{"compound": "reaction Ir(acac)* → Ir* + acac* on Al/Ir-terminated IrAl(110)", "system": "acac: acetylacetonate", "method": "harmonic transition-state theory on r²SCAN+rVV10//rev-vdW-DF2", "remark": "the same calculation in rev-vdW-DF2 missed its lab check on barriers; the saddle is mainly another motion than the bond's breaking", "log10 of the forward rate constant in s⁻¹ at 200 °C": -1.0, "log10 of the forward rate constant in s⁻¹ at 300 °C": 1.4, "log10 of the forward rate constant in s⁻¹ at 400 °C": 3.1, "log10(k_rev/s⁻¹) at 300 °C, per site at unit coverages": 4.0}
{"compound": "gaseous CH3CHNCH2CH3", "method": "ωB97M-V//ωB97X-D3(BJ)", "remark": "not checked against measurements", "adiabatic ionisation energy [eV]": 8.54}
{"compound": "low-density a-InGaZnO₄ (ρ = 4.75 g/cm³)", "system": "H atom (neighbours Ga at 1.55 Å (which has 3 O); nearest O at 2.73 and 2.80 Å) at interstitial H (charge -1; as H on metal; nearest metals Ga at 1.6 Å, In at 2.9 Å, Zn at 2.9 Å, In at 3.1 Å and Zn at 3.1 Å)", "method": "r2SCAN", "remark": "such values missed their lab check, which had only other elements; a learned potential made the glass; the structure isn't a minimum in HSE06; usually not the lowest form at this charge; includes a lasting rearrangement of the glass", "²H quadrupolar coupling constant (C_Q) [MHz]": 0.079, "EFG asymmetry parameter η": 0.01}
{"compound": "amorphous Si3N4 with 4.3 NH2 and 4.3 NH per nm²", "system": "reaction N-H* + MoO2(acac)2 → N-MoO2(acac)* + Hacac (MoO2(acac)2 = bis(acetylacetonato)dioxomolybdenum) at a full inhibitor layer of acetylacetone (enol) (bound by Hacac + NH2* → C5H7O2* + NH3; 3.4 per nm²), 1.16 nm² cell, gas at 10 Pa", "method": "transition-state theory on optB88-vdW//r²SCAN+rVV10", "remark": "not checked against measurements; crowded by its periodic images; from a constrained structure, not a true saddle; its edge-sharing tetrahedra may be unusually reactive; one patch of a glass that a learned potential made; the slab has a lower form; with estimated vibrations", "Arrhenius activation energy of the reaction from the adsorbed state at 250 °C [eV]": 4.65, "log10 of the first-order rate constant for reaction of the adsorbed species, in s⁻¹, at 250 °C": -33.2}